First-principles data

orthorhombic Ti₃Ir₂O₁₀ (Cmmm, orthorhombic) | r2SCAN meta-GGA | density ρ: 7.23 g cm⁻³ | E_compound − E_competing phases: 42 meV atom⁻¹ | atomization energy per atom: 6.11 eV per atom | total DOS at the Fermi energy: 0.20 per eV per atom
tetragonal Zn₂Ta₂NF₁₁ (P4/mmm, tetragonal) | r2SCAN meta-GGA | ΔEf: -2.89 eV per atom
orthorhombic LiGaAlSbO₆ (Pna2₁, orthorhombic) | r2SCAN+rVV10 | ΔEf: -2.29 eV per atom
orthorhombic LaNi₂Zn₃ (201) (Pnma, orthorhombic), no spin | r2SCAN meta-GGA | electron work function: 3.92 eV
AgBi3 (Imm2), (112) surface | r2SCAN+rVV10 (remark: perhaps lowered by a distortion) | specific surface energy: 0.49 J/m^2
Ni2PdIrO8 (Cmm2) | r2SCAN meta-GGA | average volume per atom: 9.8 Å³/atom
hexagonal CdTa₃S₆ (0001) (P6₃22, hexagonal) | r2SCAN meta-GGA | electron work function: 5.02 eV
Na2NiN (P-3m1) | r2SCAN meta-GGA | density ρ: 3.20 g cm⁻³ | E_compound − E_competing phases: 19 meV atom⁻¹ | atomization energy per atom: 3.06 eV per atom | total DOS at the Fermi energy: 0.26 per eV per atom
tetragonal MgAs₂ (I4₁22, tetragonal) | HSE06 hybrid DFT | calculated minimum direct energy gap: 1.50 eV | calculated fundamental gap including spin–orbit effects: 1.47 eV
orthorhombic NiGeO₄ (Pnma, orthorhombic) | r2SCAN+rVV10 | shear modulus: 99 GPa | Young's modulus (Y): 255 GPa
monoclinic K₂CN₂ (dipotassium cyanamide) (C2/m, monoclinic) | r2SCAN meta-GGA | average volume per atom: 17.9 Å³/atom
monoclinic La₃AgSb₂Te₂ (Cc, monoclinic) | HSE06 hybrid DFT | calculated E_gap: 0.45 eV
Zn2GeTe4 (I-4), (100) surface | r2SCAN meta-GGA | specific surface energy: 0.33 J/m^2
HfNbO4 (P21/c) | r2SCAN meta-GGA | average volume per atom: 12.3 Å³/atom
HgBe2Te3 (Cmc21), interstitial H | the study of a defect (r2SCAN+rVV10, against HSE06's band edges) | formation energy of the defect with the Fermi level at mid-gap, under growth conditions that favour it: 1.20 eV
K2Si2H7 (R3) | r2SCAN meta-GGA | average volume per atom: 16.4 Å³/atom
MgAlReN4 (P4122), Ga on Mg's site | the study of a defect in HSE06 (in r2SCAN's lattice) | HSE06 donor ionization energy: 0.39 eV | defect acceptor charge transition level (CTL) relative to EV from the HSE06 hybrid functional: 2.64 eV | HSE06 ionization energy of the deepest defect level, measured from the nearer band edge: 0.39 eV
Sc3Zr7Pt7Au3Pb7Sn3 (R3m) | r2SCAN+rVV10 | bulk elastic modulus: 127 GPa
orthorhombic Ta₂Al₂GeSi (Amm2, orthorhombic) | r2SCAN meta-GGA | density ρ: 9.10 g cm⁻³ | E_compound − E_competing phases: 147 meV atom⁻¹ | atomization energy per atom: 5.54 eV per atom | total DOS at the Fermi energy: 0.22 per eV per atom
rhombohedral Bi₃Se₄ (R3̄m, rhombohedral) | r2SCAN+rVV10 | net magnetization: 0.00 μB/atom
tetragonal Nb₃Ge (triniobium germanide) (P4/mmm, tetragonal) | r2SCAN meta-GGA | shear modulus: 42 GPa | Young's modulus (Y): 116 GPa
HfTi2HgC2Bi (R3m) | r2SCAN meta-GGA | ΔEf: -0.68 eV per atom
trigonal Y₄O₅Se (P3̄m1, trigonal) | r2SCAN meta-GGA | density ρ: 5.57 g cm⁻³ | E_compound − E_competing phases: 42 meV atom⁻¹ | atomization energy per atom: 6.92 eV per atom
tetragonal MgScVO₄ (P4₁22, tetragonal) | HSE06 hybrid DFT | calculated minimum direct energy gap: 2.95 eV